Simulation summary

r²SCAN gives nitrogen at an interstitial site in Zr3GaO (zirconium gallium oxide) (#63) a volume occupied by a single inserted N atom of 5.0 Å³ and a change in total cell magnetisation on addition of one nitrogen atom of 0.00 μ_B. r²SCAN predicts that nitrogen at an interstitial site in NbSiO4 (#141) has a volume occupied by a single inserted N atom of -8.4 Å³ and a change in total cell magnetisation on addition of one nitrogen atom of 0.27 μ_B. r²SCAN predicts that interstitial N in CaNbO3 (Pnma) has a volume occupied by a single inserted N atom of 3.7 Å³ and a change in total cell magnetisation on addition of one nitrogen atom of 0.32 μ_B. r²SCAN predicts that nitrogen at an interstitial site in NbGe (niobium germanide) (#198) has a volume occupied by a single inserted N atom of 9.5 Å³ and a change in total cell magnetisation on addition of one nitrogen atom of 0.00 μ_B.